DFT results

Q: What does HSE06 hybrid DFT give for the (110) surface of Y4AuAl3 (P4/mmm) (5.0 Å film) (remark: doubtful: it includes the strain energy of another functional's geometry)?
A: The surface energy is 1.11 J/m².

Q: What does HSE06 hybrid DFT give for SrMgCu₂Zn₂ (P3̄m1, trigonal) (remark: doubtful: it includes the strain energy of another functional's geometry)?
A: The formation energy is -0.15 eV per atom.